Within r2SCAN with HSE06 band edges, O at the As position in chalcopyrite zinc silicon arsenide (optimal growth conditions for forming the defect) is found to have a formation energy with Fermi level at valence band top (charge +1) of 1.63 eV, a formation energy with Fermi level at valence band top (charge 0) of 3.06 eV, a formation energy with Fermi level at valence band top (charge -1) of 3.80 eV, a formation energy with Fermi level at valence band top (charge -2) of 5.72 eV and a formation energy with Fermi level at valence band top (charge -3) of 7.53 eV.
Li at the Cd position in Cd₄MgSe₅ (space group I4̄) (optimal growth conditions for forming the defect) was studied in r2SCAN+rVV10 with HSE06 band edges, where its formation energy with Fermi level at valence band top (charge +1) equals 1.08 eV, its formation energy with Fermi level at valence band top (charge 0) equals 1.10 eV and its formation energy with Fermi level at valence band top (charge -1) equals 1.39 eV.
Interstitial H in columbite-type MgV2O6 (space group Pbcn) (in the growth that favours it most) was studied in r2SCAN with HSE06 band edges, where its formation energy with Fermi level at valence band top (charge +1) equals -2.08 eV, its formation energy with Fermi level at valence band top (charge 0) equals 0.54 eV and its formation energy with Fermi level at valence band top (charge -1) equals 5.09 eV.
O at the N position in Ca₂Li₄MgN₆Si₂ (space group C2/m) (8j site at (0.18, 0.14, 0.25), most favorable growth conditions for the defect) was studied in r2SCAN with HSE06 band edges (remark: further charges may be stable), where its formation energy with Fermi level at valence band top (charge +1) equals -1.49 eV and its formation energy with Fermi level at valence band top (charge -1) equals 7.01 eV.
Sm at the Cd position in CdClS₂Sb (space group Pnma) (optimal growth conditions for forming the defect) was studied in r2SCAN with HSE06 band edges, where its formation energy with Fermi level at valence band top (charge +1) equals -0.57 eV and its formation energy with Fermi level at valence band top (charge 0) equals 1.82 eV.
Within r2SCAN with HSE06 band edges, N at the O position in BiO₈P₂Y (space group I4̄m2) (8i, frac. coords. 0.17 0 0.66, growth conditions minimizing the defect's E_form) is found to have a formation energy with Fermi level at valence band top (charge +1) of 1.92 eV, a formation energy with Fermi level at valence band top (charge 0) of 2.93 eV and a formation energy with Fermi level at valence band top (charge -1) of 4.76 eV.
Within r2SCAN with HSE06 band edges, N at the O position in melilite-type Ba₂Ge₂O₇Zn (Wyckoff position 2c at (0, 0.5, 0.84), growth conditions giving the defect its lowest formation energy) is found to have a formation energy with Fermi level at valence band top (charge +3) of 0.34 eV, a formation energy with Fermi level at valence band top (charge +2) of 0.51 eV, a formation energy with Fermi level at valence band top (charge 0) of 2.81 eV and a formation energy with Fermi level at valence band top (charge -1) of 5.01 eV.
Within r2SCAN+rVV10 with HSE06 band edges, a missing S atom in Ag₃S₄Ta (space group P4̄3m) (optimal growth conditions for forming the defect) is found to have a formation energy with Fermi level at valence band top (charge +1) of 2.54 eV, a formation energy with Fermi level at valence band top (charge 0) of 2.11 eV, a formation energy with Fermi level at valence band top (charge -1) of 4.67 eV and a formation energy with Fermi level at valence band top (charge -2) of 7.91 eV.
Within r2SCAN+rVV10 with HSE06 band edges, a missing Bi atom in Bi₂CaMg₂ (space group P3̄m1) (optimal growth conditions for forming the defect) is found to have a formation energy with Fermi level at valence band top (charge +3) of 2.32 eV, a formation energy with Fermi level at valence band top (charge +2) of 1.69 eV, a formation energy with Fermi level at valence band top (charge +1) of 1.34 eV, a formation energy with Fermi level at valence band top (charge 0) of 2.08 eV and a formation energy with Fermi level at valence band top (charge -1) of 3.17 eV.
Within r2SCAN+rVV10 with HSE06 band edges, Cl at the S position in Pt₂S₆Sn (space group C2/m) (4i, frac. coords. 0.33 0 0.9, growth conditions minimizing the defect's E_form) (remark: further charges may be stable) is found to have a formation energy with Fermi level at valence band top (charge +1) of -0.35 eV, a formation energy with Fermi level at valence band top (charge 0) of 0.95 eV and a formation energy with Fermi level at valence band top (charge -1) of 2.89 eV.
Within r2SCAN with HSE06 band edges, In at the Ta position in anosovite-type tantalum(V) nitride (8f (0, 0.13, 0.56), at equilibrium with the competing phases the host would decompose into) is found to have a formation energy with Fermi level at valence band top (charge -1) of 6.02 eV and a formation energy with Fermi level at valence band top (charge -2) of 6.54 eV.
Within r2SCAN with HSE06 band edges, N at the Se position in O₂Sb₂Se₃Sr₂ (space group C2/m) (4i, frac. coords. 0.37 0 0.3, growth conditions minimizing the defect's E_form) (remark: By its imaginary polar vibration the perfect crystal would distort at 0 K, and these numbers are for the undistorted form) is found to have a formation energy with Fermi level at valence band top (charge 0) of 2.85 eV and a formation energy with Fermi level at valence band top (charge -1) of 2.85 eV.
A missing O atom in pabstite (BaO₉Si₃Sn) (Wyckoff 6k, (x, y, z) = (0.42, 0.28, 0.25), lowest defect E_f over the allowed chemical potential range) was studied in r2SCAN with HSE06 band edges (remark: further charges may be stable), where its formation energy with Fermi level at valence band top (charge +2) equals -2.23 eV, its formation energy with Fermi level at valence band top (charge +1) equals 0.54 eV and its formation energy with Fermi level at valence band top (charge 0) equals 2.91 eV.
Within r2SCAN with HSE06 band edges, Mg at the Zn position in alpha-zinc metaphosphate (optimal growth conditions for forming the defect) (remark: Its formation energy is below zero at every Fermi level, so either the crystal takes up this defect in bulk, or a competing phase that would limit it isn't listed) is found to have a formation energy with Fermi level at valence band top (charge 0) of -0.13 eV.
Within r2SCAN with HSE06 band edges, the H self-interstitial in CsH₅N₂ (space group Pnma) (μ_i fixed by the host's decomposition phases) is found to have a formation energy with Fermi level at valence band top (charge +1) of -2.07 eV, a formation energy with Fermi level at valence band top (charge 0) of 1.55 eV and a formation energy with Fermi level at valence band top (charge -1) of 4.20 eV.
Within r2SCAN with HSE06 band edges, interstitial H in chalcopyrite CuInS2 (space group I-42d) (in the growth that favours it most) (remark: further charges may be stable) is found to have a formation energy with Fermi level at valence band top (charge +1) of 0.84 eV and a formation energy with Fermi level at valence band top (charge -1) of 3.10 eV.